Computed values

We ran r2SCAN on HSE06 geometries on a Tc dopant on an In site in bixbyite In<sub>2</sub>O<sub>3</sub> (#206) (charge +3, spin 1/2, on the In site with 6 O at a mean 2.19 Å, about C2 symmetry, nucleus: In with 6 O at 2.10 to 2.39 Å, 3.92 Å from the atom with the most spin, mean of 2 alike) and found that its spin density integrated over the atom's Voronoi cell is 0.001 electrons.
We ran rev-vdW-DF2//r2SCAN+rVV10 on the reaction Zr* + 4 F* + DME(g) → Zr vacancy + ZrF4(DME)(g) (DME = 1,2-dimethoxyethane) at a top Zr atom (originally bonded to 6 F) on β-ZrF4(100) (1.54 nm² cell) (remark: not checked against measurements) and found that its energy change of the overall reaction per etched atom is 1.38 eV.
When a free-standing (010) film of 6 cation layers cut from polar orthorhombic (Pca21) ZrO2 (polar axis c, with 1 × (O added as a peroxide) on each face per 27 Å² cell) is calculated with one-shot HSE06 on r2SCAN+rVV10 orbitals and geometries (remark: not checked against measurements; the bare film is only metastable), the ΔE per O added as peroxide (from bare film + O<sub>2</sub>, ΔE < 0 favourable) is 0.264 eV and the Δ(E<sub>vac</sub> − E<sub>VBM</sub>) relative to the bare film (bulk VBM, mean of the two faces) is 0.03 eV.
We ran harmonic transition-state theory on optB88-vdW//rev-vdW-DF2 on the decomposition of surface-bound HCOOH to surface-bound COOH and H on Mo(110) with 4.5 coadsorbed N(CH<sub>3</sub>)<sub>2</sub> per nm² (1.12 nm² surface supercell) (remark: the same calculation in rev-vdW-DF2 missed its lab check on clean surfaces' barriers; the layer rearranges into a higher form than its reference, and a lower one may exist; any barrier to entering the layer is left out) and found that its log10 of the probability of reaction per impinging gas molecule at 300 °C, provided the layer does not block it is 0.0.
We ran LAK on r2SCAN geometries on a Zn atom (with a share of the trapped electrons; neighbours O at 1.93, 1.95 and 1.98 Å; nearest metal Ga at 2.47 Å; 1.49 Å from the defect) at an O vacancy (charge 0; the missing O was bonded to 2 Ga and 1 Zn; nearest metals Zn at 1.5 Å, Ga at 1.8 Å, Ga at 2.1 Å, Zn at 3.1 Å and Zn at 3.3 Å) in a-InGaZnO (In:Ga:Zn = 1:1:2) (remark: such values missed their lab check; a learned potential made the glass; includes a lasting rearrangement of the glass; the sign means little, as η is near 1) and found that its ⁶⁷Zn quadrupole coupling constant (C_Q) is 16.8 MHz and its asymmetry η<sub>Q</sub> of the quadrupole coupling tensor is 0.81.
When a Ga atom (bonded to 6 O; 3.67 Å from the defect) at interstitial H (charge -1; as a hydroxyl; nearest metals Ga at 2.4 Å, In at 2.7 Å, Ga at 3.0 Å, Ga at 3.3 Å and Ga at 3.4 Å) in a-InGaZnO (In:Ga:Zn = 1:4:1) is calculated with DFT (r2SCAN) (remark: not checked against measurements; a learned potential made the glass; metals trap two of the electrons, and in HSE06 such forms are almost never as stable as charge +1; includes a lasting rearrangement of the glass; without the cell's charged background, about 0.2 eV higher per unit of positive charge; with the core hole its sign may differ), the initial-state Ga 1s core-level shift (CLS) from the mean Ga binding energy in the defect-free film is -0.15 eV and the initial-state Ga 1s core-level shift (CLS) from the same atom's binding energy in the pristine structure is 0.02 eV.
When an O atom (in CO; bonded to C) of the adsorbed product of the step CoCp(CO)2 → Co(C5H5)(CO)* + CO* on bare Cu(100) (coverage 0.99 per nm²) is calculated with PBEsol ΔSCF on r2SCAN+rVV10 geometries (remark: not checked against measurements; the product may have lower forms), the ΔE<sub>B</sub>(O 1s) + Φ(adsorbate-free surface), relative to gaseous (C5H5)Co(CO)2, O bonded to C is -3.17 eV.
We ran DD-PBE0 on one H atom captured in an O vacancy in a-AlSnZnO_x (Al:Sn:Zn = 1:2:4) (mean of the values at the individual sites) (remark: a learned potential made the glass; not checked against measurements; leaves out levels buried in the valence band, so may be too shallow; some of its traps are shallow in r2SCAN, and may ionise in a larger cell) and found that its filled Kohn-Sham defect level relative to the conduction band minimum, charge -1 is -1.96 eV.
When W on Ga's site in wurtzite GaN (P63mc) (charge +1, 2 unpaired electrons, no free-carrier scattering, averaged over directions) is calculated with HSE06 (partly with r2SCAN force constants) + T-matrix and Boltzmann transport (remark: the same calculation in r2SCAN missed its lab check on dopants that give free carriers; the defect's scattering is probably a little low; leaves out scattering by the defect's spin or reorientation; from a small supercell, whose images affect the defect strongly), the concentration of defects at which the phonon thermal conductivity at 300 K falls by 10% is 3e+18 cm^-3 and the concentration of defects at which the phonon thermal conductivity at 300 K falls by 50% is 5.8e+19 cm^-3.
We ran hybrid DFT (HSE06) on As_Ga near the Al<sub>2</sub>O<sub>3</sub>/In<sub>0.5</sub>Ga<sub>0.5</sub>As(110) interface (9.1 Å into In<sub>0.5</sub>Ga<sub>0.5</sub>As from interface 2, lower (110) face of In<sub>0.5</sub>Ga<sub>0.5</sub>As against Al<sub>2</sub>O<sub>3</sub>, site bonded to 4 As) (remark: one site in one model) and found that its spin-only total magnetic moment of the supercell, charge state 0 is 0.00 Bohr magnetons, its length of the shortest bond formed by the As atom, with As, in the 0 charge state is 2.567 Å and its q<sub>IAO</sub>(As), charge state 0 is 0.21 e.
When vacancy-mediated Co diffusion in Si<sub>2</sub>Ti (#70) (Co substituting for Si with an Si vacancy as the initial state, lowest-energy solute-vacancy complex placing Co on an Ti site, a < b < c setting) is calculated with DFT (r2SCAN) (remark: not checked against measurements; the host rearranges differently round the pair and the lone vacancy), the vacancy–solute binding energy, positive for attraction is 0.60 eV.
When polar orthorhombic (Pca21) HfO2 with Y on 12.5% of the cation sites and Mo on 6.25% of the cation sites (stress-free, one quasi-random Hf26Y4Mo2O64 cell) is calculated with DFT (LDA) (remark: not checked against measurements), the Hill-averaged bulk modulus is 207 GPa and the shear modulus (Voigt–Reuss–Hill average) is 104 GPa.
We ran DFT (r2SCAN) on a Zn atom (bonded to 4 O; 3.70 Å from the defect) at an O vacancy holding two H (charge +2; as one H on metal and a hydroxyl; the missing O was bonded to 2 Ga and 1 Zn; nearest metals Ga at 1.5 Å, Zn at 2.4 Å, Ga at 2.5 Å, Zn at 3.1 Å and Zn at 3.3 Å) in amorphous Ga-Zn oxide (Ga:Zn = 1:1) (remark: such values missed their lab check; a learned potential made the glass; the sign means little, as η is near 1) and found that its ⁶⁷Zn quadrupole coupling constant (C_Q) is 19.6 MHz and its asymmetry η<sub>Q</sub> of the quadrupole coupling tensor is 0.93.
When an ordered monolayer of the alcohol C18H38O (R-OH → RO* + ½ H2, R = octadecyl) on clean Ir(111) (3.93 molecules/nm², 1 per cell) is calculated with optB88-vdW on rev-vdW-DF2 geometries (remark: not checked against measurements; noisy by about 0.05 eV), the substrate workfunction (WF) before SAM deposition is 5.77 eV.
We ran DFT (r2SCAN) on interstitial H in ZrSiO4 (I41/amd) (charge +1, C1 symmetry, atom: the defect's H, with 1 O and 1 Zr as neighbours) and found that its maximum eigenvalue of the atom's 3×3 on-site Hessian block (all other atoms frozen) is 35.6 eV/Å², its middle eigenvalue of the on-site force-constant matrix with all other atoms held fixed is 5.37 eV/Å², its smallest eigenvalue of the on-site force-constant matrix with all other atoms held fixed is 2.28 eV/Å² and its ΔZPE (H − D, harmonic approximation) is 90 meV.
When Pt on Pb's site in tetragonal PbTiO3 (P4mm) is calculated with DD-RSH-CAM, the zero-phonon line (ZPL) for electron capture at q = +1 is 3.44 eV, the relaxation energy for electron capture in charge state +1 is 1.04 eV, the average phonon energy for electron capture in charge state +1 is 72 meV, the lower bound to the Huang-Rhys S factor for electron capture at a centre in charge state +1 is 14.5, the classical NMP barrier (e⁻ capture, initial charge state +1) is 1.37 eV and the emission peak energy for radiative electron capture in charge state +1 is 2.39 eV.
We ran r2SCAN+rVV10 on r2SCAN geometries on W interstitial in hydrogenated amorphous silicon (a-Si:H, 10 at.% H) (charge 0 e, most stable site in each amorphous cell, cell-averaged) (remark: not checked against measurements; a learned potential made the glass) and found that its dissolution energy relative to bulk W is 0.19 eV and its incorporation energy relative to an isolated W atom is -8.16 eV.
When the band of the W-F stretch of F bonded to W (mixed with the W-O stretch of OH bonded to Ga and W; skeletal bend at W bonded to five F and two O; the 3rd highest in wavenumber of 3 such; one mode per cell) at the reacting site before the step O-WF5* + H2O → O-WF4(OH)* + HF (earlier: WF6 binds at O-H and loses F as HF) on amorphous InGaZnO<sub>4</sub> with a surface OH density of 6.9 nm⁻² (1.2 nm² supercell) is calculated with rev-vdW-DF2 (remark: not checked against measurements; one small patch, and a learned potential made the glass), the per-cell infrared absorption intensity for light polarized normal to the surface is 1.5 km/mol.
We ran r2SCAN+rVV10 on the reaction O-H* + TiF4 → O-TiF3* + HF (first ligand exchange) on hydroxylated anatase TiO2(001), with 4.7 terminal OH per nm² (1.28 nm² cell) (remark: not checked against measurements) and found that its reactant adsorption energy (negative if bound) is -1.13 eV, its ΔE<sub>rxn</sub> from the separated reactants to the separated products is -0.26 eV, its reaction energy ΔE, separated reactants → separated products, at the most favorable site found is -0.34 eV, its reaction energy ΔE, separated reactants → adsorbed products (before desorption) is -0.71 eV and its desorption energy of the gaseous product is 0.45 eV.
When an O atom (bonded to 4 Zn; 3.55 Å from the defect) at interstitial H (charge -1; as a hydroxyl; nearest metals Zn at 2.5 Å, Zn at 2.7 Å, In at 2.8 Å, Zn at 2.8 Å and In at 3.1 Å) in non-crystalline In-Zn oxide of metal composition In:Zn = 1:2 is calculated with DFT (r2SCAN) (remark: such values missed their lab check; a learned potential made the glass; it may ionize in a larger cell; metals trap two of the electrons, and in HSE06 such forms are almost never as stable as charge +1; includes a lasting rearrangement of the glass), the C_Q (e²qQ/h) of ¹⁷O is -1.66 MHz and the asymmetry η<sub>Q</sub> of the quadrupole coupling tensor is 0.52.
We ran PBEsol on HSE06 geometries on an Al dopant on a B site neighboring a Si dopant on a B site in h-BN (#194) (at the measured lattice, charge 0, spin 1/2, about C1 symmetry, nucleus: B with 3 N at 1.43 to 1.46 Å, 2.62 Å from the atom with the most spin) and found that its isotropic component of the boron-11 hyperfine interaction is -1.34 MHz, its b(¹¹B) (A∥ = a + 2b) is 0.57 MHz, its ¹¹B quadrupolar coupling constant C<sub>Q</sub> is 3.42 MHz and its spin density integrated over the atom's Voronoi cell is 0.005 electrons.
We ran harmonic transition-state theory on optB88-vdW//rev-vdW-DF2 on the reaction SiCl* → Cl* + Si* on Ru/Si-terminated CsCl-type RuSi(110) precovered with 14.4 Si per nm² (0.97 nm² surface supercell) (remark: the same calculation in rev-vdW-DF2 missed its lab check on clean surfaces' barriers; the surface itself rearranges; an adsorbed state may be short-lived; the barrier may be too high, as the path starts above the reactants' lowest state; the saddle has no imaginary mode on a rigid slab) and found that its log10 of the forward rate constant in s⁻¹ at 200 °C is 0.1, its log10 of the forward rate constant in s⁻¹ at 300 °C is 2.4, its log10 of the forward rate constant in s⁻¹ at 400 °C is 4.0 and its base-10 logarithm of the per-site reverse rate constant in s⁻¹ at 300 °C and unit coverages is 1.8.
We ran ωB97M-V//ωB97X-D3(BJ) on the gas-phase dissociation P(NHMe)3⁺ → P(NHMe)2 + NHMe⁺ (rearranged) (remark: not checked against measurements) and found that its dissociation energy at 0 K is 2.12 eV.
When the reaction SnH2* → Sn* + H2(g) (elimination from an adsorbed fragment; the group's H leaves with one of its own H atoms) bridging the two atoms of one dimer (Si and Si) on otherwise H-saturated Si(001)(2×1) (surface cell area 2.36 nm²) is calculated with rev-vdW-DF2//r2SCAN+rVV10 (remark: not checked against measurements), the ΔE to the non-interacting products (reaction energy) is 0.09 eV.